First-principles data

crystal & symmetry & functional & result \\
\hline
PtNi$_2$Li$_3$O$_6$ & C2/m, monoclinic & r2SCAN+U & E$_{form}$ -1.49 eV/atom \\
Hf2Rh6B & Fm-3m & DFT (r2SCAN) & N(E$_F$) with SOC 0.61 per eV per atom; SOC-corrected cohesive energy 6.44 eV/atom \\
Ti10Si3As3 & P-62m & DFT (r2SCAN) & mean Bader charge on titanium atoms 1.12 e; mean Bader charge on silicon atoms -1.92 e; mean Bader charge on arsenic atoms -1.80 e \\
NaCd2GaS4 & I-42m & r2SCAN shifted to the HSE06 gap & long-wavelength refractive index 2.18; clamped-ion dielectric permittivity ε(∞) 4.77; real refractive index (589 nm) 2.30; long-wavelength refractive-index anisotropy 0.028; double refraction for 589 nm light 0.021; Abbe value 13 \\
CeNa$_3$Cs$_4$F$_{12}$ & Im$\bar{3}$m, cubic & DFT (r2SCAN) & electronic DOS at the Fermi energy 0.60 per eV per atom \\
CrLiRb$_2$Cl$_6$ & P$\bar{3}$m1, trigonal & r2SCAN+U+rVV10 & n-type DOS effective mass 7.9 m_e; effective density of states in the conduction band at 300 K 5.6e+20 per cm³; energy offset of the next same-spin conduction band 0.04 eV; valence-band hole effective mass 6.4 m_e; hole density-of-states effective mass 6.8 m_e; effective density of states for holes at T = 300 K 4.4e+20 per cm³ \\
FeCaKBr$_5$ & C2/c, monoclinic & r2SCAN+U+rVV10 shifted to the HSE06 gap & refractive index (589 nm, nearly ⊥ bc plane) 1.76; n (E ∥ b, λ = 589 nm) 1.78; index of refraction at 589 nm for light polarized 4° from the c-axis 1.78 \\
PtIrZrMg & I$\bar{4}$m2, tetragonal & DFT (r2SCAN) & modulus of rigidity 77.1 GPa; E 202 GPa; Poisson ratio 0.31; calculated density 12.5 g/cc; inverse volume compressibility 179 GPa; universal anisotropy index A^U 0.43 \\